Within ωB97M-V//PBE0-D3(BJ), the gas-phase reaction Ga(NEt2)3 → GaH(NEt2)2 + EtN=CHMe (remark: not checked against measurements) is found to have a reaction enthalpy at 298 K of 92.3 kJ/mol, a Gibbs energy of reaction at 298 K and 1 bar of 34 kJ/mol, a Gibbs energy of reaction at 500 K and 1 bar of -8 kJ/mol and a Gibbs energy of reaction at 700 K and 1 bar of -51 kJ/mol.
Within vdW-DF2, 2-dimethylaminoethanol adsorbed on bare Cu(111) (coverage 1.14 per nm², intact) (remark: the same calculation in r2SCAN+rVV10 missed its lab check) is found to have an adsorption energy (negative if bound) of -0.55 eV.
Within PBEsol + non-self-consistent spin-orbit coupling, a free-standing 1.81 nm thick (111) film of Pt (Fm3̄m) (8 atomic layers, 300 K, current along [10-1]) (remark: not checked against measurements) is found to have a ballistic conductance per width of 35.8 G₀/nm, a ballistic conductance per cross-sectional area of 1.53 ×10¹⁵ S/m², a ratio to the bulk's ballistic conductance per area of 0.870 and a ratio to the bulk's conductivity (at the same constant relaxation time) of 0.734.
The reaction C4H7O2* + H* → C3H8 + CO2* at a full inhibitor layer of butanoic acid (bound by nPrCOOH + NH2* → C4H7O2* + NH3; 4.3 per nm²) on amorphous Si3N4 with 4.3 NH2 and 4.3 NH per nm² (1.16 nm² cell) was studied in r2SCAN+rVV10 (remark: one patch of a glass that a learned potential made; the slab has a lower form), where its H-C distance at the transition state (a bond that the reaction forms) equals 1.24 Å, its C-C distance at the transition state (a bond that the reaction breaks) equals 1.98 Å, its N-H distance at the transition state (a bond that the reaction breaks) equals 1.71 Å, its lower bound on the transition state's imaginary frequency equals 654 cm-1 and its zero-point correction to the activation barrier equals -0.15 eV.